First-principles data

Ga₂Al₃PSb₄ (space group R3m), +1% biaxial strain in the (0001) plane by LDA → cell volume per atom 27 Å³/atom
InGaZnO₄ (IGZO) (space group R3m), +0.8% biaxial strain in the (0001) plane by PBE → strain energy 1.067 meV/atom, mean biaxial stress (tension positive) 1.903 GPa
HfSi₃O₈ (space group P2/m) by HSE06@PBE → calculated energy band gap 3.7 eV
Pb₂HfZrO₆ (space group P4mm), +2% biaxial strain in the (100) plane, other dimensions held by PBE → calculated energy band gap 2.1 eV
MgZn₃O₄ (space group P3m1) by rigid-ion Morse (force field) → lowest optical-branch frequency at the BZ center (negative for an imaginary mode) 78.32 cm^-1
dhcp gold, +0.75% uniaxial strain along [0001] by RPBE (remark: doubtful: the k-mesh, or the interpolation on it, may be too coarse) → electronic density of states near the Fermi level (within about 0.2 eV) 0.295 states/eV per atom
Sr₂AlTaO₆ (strontium aluminum tantalate) (space group P4/mmm) by PBEsol → D_calc 6.627 g/cm³, mean distance to the closest neighbouring atom 2.079 Å, a 3.925 Å, c-axis lattice parameter 7.795 Å, mean Al-site bond distance (CN = 6) 1.954 Å
InAl₃As₄ (space group P2/m) by rev-vdW-DF2 → electronic density of states near the Fermi level (within about 0.2 eV) 0.315 states/eV per atom
TiS₂ (titanium disulfide) (space group P3̄m1), -2.4% uniaxial strain along [1-100] by PBE+D3(BJ) (remark: without LO-TO splitting) → highest Γ-point phonon frequency 389 cm^-1
Sn₂Ge₂SeS₂Te (space group Pm), +1.6% uniaxial strain along [001] by rev-vdW-DF2 → cell volume per atom 26 Å³/atom
VW (space group I4₁/amd) by MACE-MPA-0 (machine-learned potential) → cell volume per atom 15 Å³/atom
FeCoPt2 (space group Cmmm) by PET-OMat-S (machine-learned potential) → cell volume per atom 14 Å³/atom